Q: What does r2SCAN+rVV10//rev-vdW-DF2 give for the loss of one O atom from adsorbed CF2O to the Ru(0001) surface, leaving CF2* and O* (remark: not checked against measurements)?
A: The reaction energy (each species adsorbed separately) is -0.62 eV.

Task: estimate the rev-vdW-DF2 result for the reaction Mo(NH2)F3* → MoF3* + NH2* on Mo/N-terminated β-Mo2N(001) (remark: this method puts whole depositions too far uphill).
Answer: reaction energy (each species adsorbed separately) 0.66 eV

Task: estimate the r2SCAN+rVV10//rev-vdW-DF2 result for decomposition of adsorbed CCHCHCHCCCH2CO to adsorbed CH2CCCHCHCHC and adsorbed CO on the Rh(211) surface (remark: not checked against measurements; the slab's lower magnetic state isn't used).
Answer: reaction energy (each species adsorbed separately) -0.92 eV

Task: estimate the HSE06-D3(BJ)//r2SCAN+rVV10 result for the etch step (*N)3Si(NH2) + HF(g) → (*N)2SiF(NH2) + *NH (HF breaking the Si-N back bond) on amorphous Si3N4 slab bearing 4.3 NH2 and 4.3 NH per square nanometer of surface (surface Si with pre-reaction bonds to N of 1.73, 1.73, 1.79 and 1.79 Å, of which the 1.79 Å one breaks, lateral cell area 1.16 nm²) (remark: not checked against measurements; its edge-sharing tetrahedra may be unusually reactive; one patch of a glass that a learned potential made; one site of one small amorphous model; the surface is metastable, as it has a lower form).
Answer: reaction energy (from the separated reactants to the product) -1.64 eV

Q: What does r2SCAN+rVV10//rev-vdW-DF2 give for the reaction Ti(N(CH3)2)2* → Ti(CH3NCH2)(N(CH3)2)* + H* on Al-terminated Al3Ti(110) (remark: this method puts whole depositions too far uphill; may include the slab's own magnetism; the program warned about an electronic state)?
A: The reaction energy (each species adsorbed separately) is 0.20 eV.

Task: estimate the optB88-vdW//r2SCAN+rVV10 result for the reaction Ru(EtCp)2 → C14H17Ru* + H* (by C-H scission, on the surface's metal atoms; Ru(EtCp)2 = bis(ethylcyclopentadienyl)ruthenium) at a full inhibitor layer of thiophene (bound by thiophene → C4H3S* + ½ H2; 3.9 per nm²), less one molecule per cell, on clean (100) surface of TiN (lateral cell area: 1.78 nm²) (remark: not checked against measurements; other bonds change too).
Answer: reaction energy (from the separated reactants to the adsorbed products) 0.01 eV

Q: What does r2SCAN+rVV10 give for the reaction [C2H5S]* + HfCl4 → Cl* + [C2H5S]HfCl3 at a full inhibitor layer of ethanethiol (bound by EtSH → C2H5S* + ½ H2; 6.1 per nm²) on clean Cu(111) surface (lateral cell area: 1.48 nm²) (remark: not checked against measurements; the separated products may be too high)?
A: The reaction energy (from the separated reactants to the separated products) is 0.72 eV.

Q: What does RPBE//rev-vdW-DF2 give for *CH3CCH → *CH3CC + *H on Mo3Si(110) (Si-terminated) (remark: not checked against measurements)?
A: The reaction energy (each species adsorbed separately) is 0.71 eV.

Task: estimate the rev-vdW-DF2 result for the loss of one H atom from adsorbed SiHN(CH3)2 to the W(110) surface, leaving SiN(CH3)2* and H* (remark: not checked against measurements).
Answer: reaction energy (each species adsorbed separately) -0.41 eV

Q: What does rev-vdW-DF2 give for the reaction cyclo[CCCHCHCH]* → CHCHCHCC* on Ni-terminated δ-Ni2Si(100) (axes b < a < c) (remark: not checked against measurements)?
A: The reaction energy (each species adsorbed separately) is 0.79 eV.

Q: What does optB88-vdW//rev-vdW-DF2 give for decomposition of adsorbed CH2NH to adsorbed CH2 and adsorbed NH on Hf/N-terminated HfN(100) (remark: not checked against measurements; the program warned about an electronic state)?
A: The reaction energy (each species adsorbed separately) is 0.39 eV.

Task: estimate the rev-vdW-DF2//r2SCAN+rVV10 result for the etch step *AlBr + *Br → AlBr2(g) (the Al is an adatom, and takes Br from the terrace) on Br-covered RuAl(110) (1.0 Br/nm² on the terrace) (lateral cell area of 1.00 nm²) (remark: not checked against measurements; its electronic state is in doubt; r2SCAN+rVV10's magnetism here may be an artefact).
Answer: reaction energy (to the adsorbed products, before desorption) 0.44 eV

Task: estimate the optB88-vdW//rev-vdW-DF2 result for isomerization of the cyclic adsorbate cyclo[CH(O)CHCHCHCH]* to ring-opened CHCHCHCHCHO* on Ir(111) (remark: not checked against measurements).
Answer: reaction energy (each species adsorbed separately) -0.09 eV

Q: What does r2SCAN+rVV10//rev-vdW-DF2 give for the reaction C2H4* → CH2CH* + H* on Al-terminated γ-TiAl(110) (remark: not checked against measurements; the slab's lower magnetic state isn't used)?
A: The reaction energy (each species adsorbed separately) is -0.72 eV.

Task: estimate the r2SCAN+rVV10//rev-vdW-DF2 result for AlH3Cl_ads + MoCl4_ads → MoHCl4_ads + AlH2Cl_ads over Mo(110) (remark: this method puts whole depositions too far uphill; a bond is so stretched that an adsorbate may be little more than its pieces).
Answer: reaction energy (each species adsorbed separately) 0.59 eV

Q: What does rev-vdW-DF2 give for the elementary step CH3I* → CH3* + I* on the Si-terminated (011) surface of IrSi (axes b < a < c) (remark: not checked against measurements)?
A: The reaction energy (each species adsorbed separately) is -1.69 eV.

Task: estimate the optB88-vdW//rev-vdW-DF2 result for SiCl2N(CH3)2(a) → N(CH3)2(a) + SiCl2(a) on the (110) face of CsCl-prototype RuSi terminated by both Ru and Si (remark: not checked against measurements).
Answer: reaction energy (each species adsorbed separately) 0.72 eV

Task: estimate the optB88-vdW//rev-vdW-DF2 result for *SiF2I2 → *SiFI2 + *F on NbSi2(10-12) (Si-terminated) (remark: not checked against measurements).
Answer: reaction energy (each species adsorbed separately) -0.76 eV

Q: What does RPBE//rev-vdW-DF2 give for the reaction CH3C(CH2)CH2* → tmm* + H* on Al-terminated θ-CuAl2(001) (tmm: trimethylenemethane) (remark: not checked against measurements)?
A: The reaction energy (each species adsorbed separately) is -0.19 eV.

Q: What does r2SCAN+rVV10//rev-vdW-DF2 give for the reaction CHC* → C2* + H* on Si-terminated tetragonal WSi2(112) (remark: not checked against measurements)?
A: The reaction energy (each species adsorbed separately) is 1.08 eV.

Q: What does HSE06-D3(BJ)//r2SCAN+rVV10 give for the reaction [C6H5O]* + MoCl5 → Cl* + [C6H5O]MoCl4 at a full inhibitor layer of phenol (bound by phenol + OH* → C6H5O* + H2O; 3.6 per nm²) on amorphous Al2O3 surface with an OH density of 7.2 nm⁻² (lateral cell area: 1.11 nm²) (remark: not checked against measurements; one patch of a glass that a learned potential made; the slab has a lower form)?
A: The reaction energy (from the separated reactants to the separated products) is 0.48 eV.

Q: What does rev-vdW-DF2 give for the reaction AlH(acac)* → Al(acac)* + H* on Al/Ir-terminated IrAl(110) (acac: acetylacetonate) (remark: this method puts whole depositions too far uphill; a bond is so stretched that an adsorbate may be little more than its pieces)?
A: The reaction energy (each species adsorbed separately) is -0.04 eV.

Q: What does HSE06-D3(BJ)//r2SCAN+rVV10 give for the ligand transfer F* + AlCl(CH3)2 → Cl* + AlF(CH3)2, which hands Cl to a top Hf atom (originally bonded to 5 F and 3 O; already with 1 Cl in place of as many F) on fluorinated m-HfO2(-111), F areal density 18.3 × 10¹⁴ cm⁻² (lateral cell area of 1.31 nm²) (remark: not checked against measurements; the ligand ends on another atom; the starting surface has a lower form; the surface is metastable, as it has a lower form)?
A: The reaction energy (from the separated reactants to the separated products) is -0.01 eV and the desorption energy of the gaseous product is 0.90 eV.

Task: estimate the rev-vdW-DF2 result for the reaction SiHI* → SiI* + H* on Si-terminated C54-TiSi2(111) (remark: not checked against measurements).
Answer: reaction energy (each species adsorbed separately) 0.00 eV